DFT results

r²SCAN gives the (11-20) face of trigonal LuPt2Ga2 (P-3m1) an E_surf of 1.19 J/m².

r²SCAN gives the (1 1 0) face of tetragonal BeB2CN4 (I-4) an E_surf of 2.34 J/m².

r²SCAN predicts that the (0 1 0) face of orthorhombic CdSbAs (Pna2_1) has an E_surf of 0.45 J/m².

r²SCAN+rVV10 gives the (0 1 0) face of orthorhombic Li6Cu2ZnGe3 (Imm2) an E_surf of 1.09 J/m².

r²SCAN gives the (10-10) surface of Sc3HfTe4 (P-3m1) an E_surf of 0.61 J/m².

r²SCAN gives the (3 1 0) face of monoclinic Zn5Ga12O2N14 (Pm) an E_surf of 1.64 J/m².

r²SCAN gives the (0 0 1) face of wilkmanite (Ni3Se4) (C2/m) an E_surf of 0.33 J/m².

r²SCAN gives the (0 1 1) face of monoclinic Hg3AlSn2F9 (C2/m) (remark: perhaps lowered by a distortion) an E_surf of 0.17 J/m².

r²SCAN gives the (1 1 0) face of orthorhombic ZnMnS2 (Pmc2_1) an E_surf of 0.53 J/m².

r²SCAN gives the (2 1 1) face of tetragonal CaBe2Zn9 (I4_1/amd) an E_surf of 1.29 J/m².

r²SCAN predicts that the (01-11) surface of BaLa2GeTe2 (P-3m1) has an E_surf of 0.60 J/m².

r²SCAN predicts that the (0 0 1) face of monoclinic NaTaNb2O5F6 (C2/c) (remark: may be polar) has an E_surf of 0.66 J/m².

r²SCAN gives the (0001) face of rhombohedral SrNi2Si (R-3m) (spin-unpolarized) an E_surf of 1.10 J/m².

r²SCAN gives the (0001) surface of Y6TaO12 (R-3) an E_surf of 0.90 J/m².

r²SCAN+rVV10 gives the (1 0 1) face of tetragonal Mo3Sb4AsTe2 (I4/mmm) (remark: may be polar) an E_surf of 1.27 J/m².

r²SCAN gives the (110) surface of TlGeTe2 (P21/c) an E_surf of 0.10 J/m².

r²SCAN+rVV10 gives the (3 1 0) face of tetragonal Tl2GaAlTe4 (I-42m) an E_surf of 0.39 J/m².

r²SCAN gives the (0 0 1) face of tetragonal LiInGa2 (P4/mmm) an E_surf of 0.65 J/m².

r²SCAN gives the (110) surface of Fe2CoRh (P4/mmm) an E_surf of 2.34 J/m².

r²SCAN+rVV10 predicts that the (1 1 0) face of monoclinic (S4)(S6)(As4O6)2 (Cm) has an E_surf of 0.13 J/m².

r²SCAN predicts that the (110) surface of ZnGeTe2 (I-42d) has an E_surf of 0.13 J/m².

r²SCAN gives the (112) surface of BiSn4PTe4 (I4/m) an E_surf of 0.22 J/m².

r²SCAN+rVV10 predicts that the (0001) face of trigonal Cu3PO4 (P-3m1) has an E_surf of 0.36 J/m².

r²SCAN+rVV10 gives the (0 3 1) face of monoclinic InGeTe2 (P2_1/c) an E_surf of 0.30 J/m².

r²SCAN gives the (0 1 0) face of orthorhombic CaGe2O5 an E_surf of 1.40 J/m².

r²SCAN predicts that the (1 0 1) face of orthorhombic LiAl2NbN4 (Pmn2_1) has an E_surf of 1.77 J/m².

r²SCAN+rVV10 predicts that the (3 3 -1) face of monoclinic Mg2HgTe3 (Cc) has an E_surf of 0.39 J/m².

r²SCAN predicts that the (1 1 2) face of monoclinic CaPrMgFeO6 (P2_1) (remark: may be polar) has an E_surf of 1.37 J/m².

r²SCAN predicts that the (10-11) face of SrMg2 Laves phase has an E_surf of 0.69 J/m².

r²SCAN+rVV10 predicts that the (0 1 0) face of orthorhombic NaIn2S3 (Immm) has an E_surf of 0.42 J/m².

r²SCAN gives the (102) surface of HgCdTe2 (I-42d) an E_surf of 0.21 J/m².

r²SCAN+U predicts that the (001) surface of BaLaFeO4 (I4mm) (remark: may be polar) has an E_surf of 0.86 J/m².